CrPd<sub>2</sub>Ag in P4/mmm, #123 (under an applied pressure of 16 GPa) was studied in PBEsol, where its relative change in volume ΔV/V<sub>0</sub> equals -7.655 %.
Pb<sub>5</sub>S<sub>2</sub>SeTe<sub>2</sub> in I4mm, #107 (under an applied pressure of 1 GPa) was studied in r2SCAN, where its relative change in volume ΔV/V<sub>0</sub> equals -2.541 %.
Within r2SCAN+rVV10, TiMoReS6 in P3m1 (at 4 GPa) is found to have a relative change in volume ΔV/V<sub>0</sub> of -6.657 %.
Within r2SCAN, ScCr<sub>4</sub>C<sub>4</sub> in I4/m, #87 (under an applied pressure of 4 GPa) is found to have a relative change in volume ΔV/V<sub>0</sub> of -1.760 %.
Ni2Pd4Cu3In3 in P3m1 (at 9 GPa) was studied in r2SCAN, where its relative change in volume ΔV/V<sub>0</sub> equals -5.076 %.
Within r2SCAN, Zr<sub>5</sub>Ru<sub>4</sub>Co in P4/mmm, #123 (under an applied pressure of 6 GPa) is found to have a relative change in volume ΔV/V<sub>0</sub> of -2.998 %.
Fe<sub>2</sub>Pd<sub>9</sub>Bi in I4/mmm, #139 (under an applied pressure of 10 GPa) was studied in PBEsol (remark: not the ground state), where its relative change in volume ΔV/V<sub>0</sub> equals -4.734 %.
Within r2SCAN, Mg<sub>3</sub>Ag<sub>2</sub>P<sub>2</sub>S in P4/mmm, #123 (under an applied pressure of 12 GPa) is found to have a relative change in volume ΔV/V<sub>0</sub> of -10.85 %.
Ti<sub>5</sub>Te<sub>4</sub> in I4/m, #87 (under an applied pressure of 0.5 GPa) was studied in r2SCAN, where its relative change in volume ΔV/V<sub>0</sub> equals -0.708 %.
Within PBEsol, Fe<sub>6</sub>Co in R-3m, #166 (under an applied pressure of 1.5 GPa) is found to have a relative change in volume ΔV/V<sub>0</sub> of -0.699 %.
TaVPd in P4mm, #99 (under an applied pressure of 4.5 GPa) was studied in r2SCAN, where its relative change in volume ΔV/V<sub>0</sub> equals -2.103 %.
Within r2SCAN, O3-LiNiO<sub>2</sub> (under an applied pressure of 2 GPa) is found to have a relative change in volume ΔV/V<sub>0</sub> of -1.353 %.
LaIrCoO<sub>6</sub> in P312, #149 (under an applied pressure of 2 GPa) was studied in PBEsol, where its relative change in volume ΔV/V<sub>0</sub> equals -1.304 %.
Ta8Co3NiAl12 in R-3m (at 7.5 GPa) was studied in r2SCAN, where its relative change in volume ΔV/V<sub>0</sub> equals -3.658 %.
Within HSE06, Sr<sub>2</sub>Cu<sub>2</sub>MgO<sub>2</sub>Se<sub>2</sub> in I4/mmm, #139 (under an applied pressure of 4 GPa) is found to have a relative change in volume ΔV/V<sub>0</sub> of -4.760 %.
Within r2SCAN, YBa<sub>2</sub>Ag<sub>3</sub>O<sub>6</sub> in P4/mmm, #123 (under an applied pressure of 12 GPa) is found to have a relative change in volume ΔV/V<sub>0</sub> of -10.04 %.
Within r2SCAN, Cu<sub>7</sub>Si<sub>2</sub> in P-3m1, #164 (under an applied pressure of 12 GPa) is found to have a relative change in volume ΔV/V<sub>0</sub> of -6.171 %.
rosiaite-type NiSb<sub>2</sub>O<sub>6</sub> (under an applied pressure of 4.5 GPa) was studied in r2SCAN, where its relative change in volume ΔV/V<sub>0</sub> equals -2.925 %.
Within r2SCAN+D3(BJ), h-W<sub>2</sub>N<sub>3</sub> (under an applied pressure of 3 GPa) is found to have a relative change in volume ΔV/V<sub>0</sub> of -2.750 %.
Sr2Zn4Ga3Sn in P-4m2 (at 6 GPa) was studied in r2SCAN, where its relative change in volume ΔV/V<sub>0</sub> equals -8.575 %.
Within PBEsol, LaMnSbO<sub>6</sub> in P312, #149 (under an applied pressure of 3 GPa) is found to have a relative change in volume ΔV/V<sub>0</sub> of -1.948 %.
MoF6 in P-31m (at 1.5 GPa) was studied in HSE06+D3, where its relative change in volume ΔV/V<sub>0</sub> equals -10.88 %.
Within PBEsol, Y<sub>2</sub>ScNi<sub>9</sub> in R-3m, #166 (under an applied pressure of 1.5 GPa) is found to have a relative change in volume ΔV/V<sub>0</sub> of -0.966 %.
Within r2SCAN+D3(BJ), ZrSn<sub>3</sub>S<sub>5</sub>Te<sub>3</sub> in P3m1, #156 (under an applied pressure of 1 GPa) is found to have a relative change in volume ΔV/V<sub>0</sub> of -3.212 %.
Ca<sub>2</sub>MnI<sub>6</sub> in P-31m, #162 (under an applied pressure of 1 GPa) was studied in rev-vdW-DF2, where its relative change in volume ΔV/V<sub>0</sub> equals -5.454 %.
In<sub>2</sub>Ga<sub>4</sub>AlP<sub>7</sub> in R3m, #160 (under an applied pressure of 4.5 GPa) was studied in HSE06, where its relative change in volume ΔV/V<sub>0</sub> equals -4.991 %.
TaRu<sub>2</sub> in P6<sub>4</sub>22, #181 (under an applied pressure of 6 GPa) was studied in r2SCAN, where its relative change in volume ΔV/V<sub>0</sub> equals -2.109 %.
Within PBEsol, Co<sub>2</sub>Ag<sub>2</sub>Cu<sub>3</sub> in R3m, #160 (under an applied pressure of 3 GPa) is found to have a relative change in volume ΔV/V<sub>0</sub> of -1.797 %.
Within r2SCAN+D3(BJ), Sb3Te4 in R-3m (at 1.5 GPa) is found to have a relative change in volume ΔV/V<sub>0</sub> of -3.880 %.
Within r2SCAN+rVV10, InB2N3 in P63/m (at 1 GPa) is found to have a relative change in volume ΔV/V<sub>0</sub> of -2.133 %.
tetragonal SiS<sub>2</sub> (under an applied pressure of 1.5 GPa) was studied in HSE06, where its relative change in volume ΔV/V<sub>0</sub> equals -4.953 %.
Within HSE06, In<sub>2</sub>AlPAs<sub>2</sub> in P3m1, #156 (under an applied pressure of 3 GPa) is found to have a relative change in volume ΔV/V<sub>0</sub> of -4.039 %.